Simulation summary

When Zr₂CO (R-3m, rhombohedral) (at a pressure of 6 GPa) is calculated with HSE06, the atomic volume is 12.2 Å³ per atom.
When Ca₄ClF₃At₄ (I-42m, tetragonal) is calculated with r2SCAN+D3(BJ), the ΔE_f is -2.83 eV/atom.
We ran PBE0 on CsKRb2Mg4P4 (I4mm) (-1% biaxial strain in the (100) plane) and found that its calculated E_g^dir is 3.073 eV.
We ran r2SCAN+SOC on CV2 (P-3m1) and found that its average DOS within approximately ±0.4 eV of the Fermi level is 0.520 states/eV per atom.
When ordered BeCd₀.₅Zn₀.₅Te₂ (P3m1, trigonal) is calculated with PBEsol, the K_0 is 51 GPa.
We ran r2SCAN on Hf2InN (R3m) and found that its ΔE_f is -1.12 eV/atom.
When LaY2Cu3O6 (C2/m) is calculated with HSE06, the atomic volume is 16.2 Å³ per atom.
We ran r2SCAN on YPdGe₂ (R-3m, rhombohedral) and found that its atomic volume is 19.2 Å³ per atom.